Computed values

When Ca on Al's site next to a vacancy of N in wurtzite AlN (P63mc) (net spin 0 μB at charge +2 and 1 μB at charge +1) is calculated with HISS + one-dimensional multiphonon theory with HSE06 coupling (remark: such values missed their lab check badly, and real capture can be far faster), the hole capture cross section by direct multiphonon emission at 300 K for the defect in charge state +1 is 3.4e-20 cm².
When the aqueous conversion of [Si(C3H2O4)2(OH)2]²⁻ (octahedral, singlet, ligand bound by 4 carboxyl O) to [Si(C3H2O4)(C3H3O4)(OH)3]²⁻ (trigonal bipyramidal, singlet, ligand bound by 2 carboxyl O, protonated at carboxyl O) (balanced by liquid water; ligand, in any protonation state: malonate) is calculated with ωB97M-V/SMD//B3LYP-D4 with no outer waters (remark: not checked against measurements), the standard Gibbs free energy change at 25 °C is 20.9 kJ mol⁻¹.
We ran rev-vdW-DF2 on r²SCAN+rVV10 geometries on the reaction Si-O + H2O → Si-OH + H-O of one molecule with one Si-O bond in glassy TiSi2O6 (attack at the Si of one SiO4 unit, 1.61 Å bond taken as typical, leaving O shared by 2 Si with a bridging angle of 134°) (remark: not checked against measurements; a learned potential made the glass; other bonds change too; the search is unsure in glasses with a metal; counted from a lower form of the glass) and found that its reactant complex energy with respect to the isolated molecule and the empty glass is -0.73 eV.
When Mo in place of one Ni atom 4.3 Å below the Al-terminated NiAl(100) surface is calculated with r²SCAN+rVV10 on rescaled rev-vdW-DF2 geometries (remark: the same calculation in rev-vdW-DF2 missed its lab check on pure metals; the clean slab may be magnetic), the substitution energy ΔE_sub (Mo source: solid Mo, Ni sink: bulk ferromagnetic Ni) is 2.06 eV.
When interstitial Mn in Ta4N3 (I4/mmm) (vacancy-ordered rock-salt structure) is calculated with r2SCAN, the Bader charge on Mn is -1.14 e, the Mn magnetic moment is 0 μ_B, the relaxation volume ΔV_rel is 12.4 Å^3 and the shortest Mn-Ta interatomic distance is 2.20 Å.
We ran r²SCAN+rVV10 on a bilayer of H-MoSeTe (Se-Mo-Te from the bottom) in AbA CbC stacking (bottom-up stacking notation, uppercase anions) (remark: not checked against measurements) and found that its energy difference ΔE with respect to the AbA BaB stacking order is 26.55 meV per unit cell, its potential step (top vacuum minus bottom vacuum) is 1395.9 mV and its areal density of electrons transferred from the bottom to the top layer is 5.63 ×10¹² cm⁻².
We ran r2SCAN on extra N atom at an interstitial site near the amorphous SiO2/amorphous InGaZnO4 interface (1.8 Å into the amorphous InGaZnO4 from interface 2, bonded to 1 Ga + 2 O at charge +3, bonded to 1 In + 1 O + 1 Si + 1 Zn at charge -1) (remark: one site in one model; one charge is only metastable; the glass itself may hold the carrier; includes a wider rearrangement of the stack; its depth differs with its charge; the same calculation in HSE06 missed its lab check) and found that its thermodynamic charge-state transition energy (0/-1) measured from the valence band top of amorphous InGaZnO4 is 2.26 eV.
When gaseous CoI(CO)3 (name: tricarbonyliodocobalt) is calculated with binary-encounter-Bethe (BEB) theory on G0W0 levels//ωB97X-D3(BJ) (remark: not checked against measurements; a ground state's spin is unsure), the σ_max (total electron-impact ionization) is 17.4 Å² and the electron energy at which the ionization cross section peaks is 84 eV.